DFT results

Compound, Symmetry, System, Functional, Ionisation energy [eV]
zircon-type ScVO4, I41/amd, "(110) surface, 4.8 Å film", HISS, 9.54